Simulation summary

Calculations on a (0001) slab of Mg₃YZn₃ (P6₃/m) (6.8 Å film) with r²SCAN-L yield a calculated band gap of 0.00 eV.